DFT results

Within transition-state theory on optB88-vdW//r²SCAN+rVV10, the reaction N-H* + HfI4 → N-HfI3* + HI at a full inhibitor layer of acetic acid (bound by AcOH + NH2* → C2H3O2* + NH3; 4.3 per nm²), less one molecule per cell, on a-Si₃N₄ surface bearing 4.3 NH₂ groups and 4.3 NH groups per nm² (1.16 nm² slab cell, gas phase at 10 Pa) (remark: not checked against measurements; its edge-sharing tetrahedra may be unusually reactive; one patch of a glass that a learned potential made; the slab has a lower form; with estimated vibrations) is found to have a Arrhenius activation energy of the reaction from the adsorbed state (250 °C) of 1.61 eV, a log10 of the rate constant of the reaction from the adsorbed state in s⁻¹ (250 °C) of -2.3 and a log10 of the reaction probability per collision (250 °C) of -3.7. Within r²SCAN-D4//ωB97X-D3(BJ), the gas-phase dissociative electron attachment e⁻ + HfCp2Br2 → HfCpBr2 + Cp⁻ (remark: not checked against measurements) is found to have a thermochemical threshold energy at 0 K of 2.03 eV. a single Cu adatom on one layer of pseudomorphic Co on Ru(0001) was studied in transition-state theory on PBEsol (remark: not checked against measurements; the added element's arrangement is assumed), where its rate per path of hopping in the easiest direction (25 °C) equals 5.3e+10 s⁻¹. the reaction cyclo[CH(SiI2)CHCHCHCH]* → cyclo[CH(SiI)CHCHCHCH]* + I* on Co/Si-terminated CoSi(100) was studied in RPBE//rev-vdW-DF2 (remark: not checked against measurements; a bond is so stretched that an adsorbate may be little more than its pieces), where its reaction energy (each species adsorbed separately) equals -0.17 eV. Within transition-state theory on rev-vdW-DF2//r²SCAN+rVV10, bis(ethylcyclopentadienyl)ruthenium adsorbed on a full inhibitor layer of acetic acid (bound by AcOH + OH* → C2H3O2* + H2O; 3.4 per nm²) on amorphous SiO₂ surface with an OH density of 4.1 nm⁻² (1.45 nm² slab cell, gas phase at 10 Pa) (remark: not checked against measurements; one patch of a glass that a learned potential made; the slab has a lower form; with estimated vibrations) is found to have a log10 of the equilibrium fractional coverage by the intact molecule, ignoring reactions (250 °C) of -8.0. Within B2GP-PLYP-D3(BJ)//ωB97X-D3(BJ), gaseous 4-MeOC6H4NH2 (name: 4-methoxyaniline) (remark: not checked against measurements; spin-contaminated; the ion is at best metastable) is found to have an anion vertical detachment energy (the anion is in loosely held pieces) of 2.58 eV. Within transition-state theory on rev-vdW-DF2//r²SCAN+rVV10, the reaction Hf(MeCp)2Me(OMe) → C14H19HfO* + H* (by C-H scission; Hf(MeCp)2Me(OMe) = methoxo(methyl)bis(methylcyclopentadienyl)hafnium) at a full inhibitor layer of pyridine (bound by pyridine → C5H4N* + ½ H2; 4.7 per nm²), less one molecule per cell, on clean W(110) surface (1.48 nm² slab cell, gas phase at 10 Pa) (remark: not checked against measurements; a product has no bond to the surface, and might desorb; assumes that the H is carried off; the reference layer relaxed to a lower form; with estimated vibrations) is found to have a log10 of the net rate per site in s⁻¹, ignoring competing reactions (150 °C) of -10.8, a log10 of the net rate per site in s⁻¹, ignoring competing reactions (250 °C) of -9.6 and a log10 of the net rate per site in s⁻¹, ignoring competing reactions (350 °C) of -8.7. Within HSE06-D3(BJ)//r²SCAN+rVV10, the reaction [C6H13S]* + Hf(NMe2)4 → NMe2* + [C6H13S]Hf(NMe2)3 (Hf(NMe2)4 = tetrakis(dimethylamido)hafnium) at a full inhibitor layer of hexanethiol (bound by HexSH + OH* → C6H13S* + H2O; 4.2 per nm²), less one molecule per cell, on amorphous HfO₂ surface with an OH density of 6.7 nm⁻² (surface cell area 1.19 nm²) (remark: not checked against measurements; one patch of a glass that a learned potential made; the separated products may be too high) is found to have a reaction energy (from the separated reactants to the separated products) of 0.10 eV. Within PBE0-D3(BJ)/SMD//B3LYP-D4, the hydrolytic cleavage in water of the germanium–hydrogen bond of germanium modeled as a GeH(GeH₃)(OH)–H cluster (direct pathway with no adduct intermediate, in pure water, 3 extra water molecules treated explicitly) (remark: this method missed its lab check; ωB97M-V's barriers for Ge and SiGe are far above those from measured etch rates) is found to have a Gibbs energy barrier at 25 °C (largest rise from the reactants or any minimum reached first) of 150.5 kJ/mol and a log10 of the Eyring rate per bond in s⁻¹ (25 °C, in pure water) of -13.6. Within harmonic transition-state theory on optB88-vdW//rev-vdW-DF2, the reaction of adsorbed Ta(CH₃)F₄ with adsorbed H to form adsorbed TaF₄ and adsorbed CH₄ on the Al-terminated (110) facet of Al₃Ta (remark: the same calculation in rev-vdW-DF2 missed its lab check on barriers; a lower minimum lies just before the saddle) is found to have a log10 of the forward rate constant in s⁻¹ (200 °C, per site at unit coverages) of 6.4, a log10 of the forward rate constant in s⁻¹ (300 °C, per site at unit coverages) of 7.5 and a log10 of the forward rate constant in s⁻¹ (400 °C, per site at unit coverages) of 8.3. Within DFT (r2SCAN), Ti/C co-doped Al₀.₆₇Sc₀.₃₃N (2.08% Ti on metal sites, 2.08% C on anion sites) constrained to the flat-layered hexagonal geometry (zero external stress, random alloy modelled by one Al₃₁Sc₁₆TiCN₄₇ SQS) (remark: not checked against measurements) is found to have a lattice constant a of 3.439 Å and a lattice constant c of 4.295 Å. A free-standing 0.46 nm diameter [100] nanowire of MoSi2 (space group I4/mmm) (4 atoms per repeat, as Mo2Si2) was studied in PBEsol on rescaled r²SCAN geometries (remark: functionals differ widely on its moments), where its largest atomic magnetic moment equals 0.00 μB.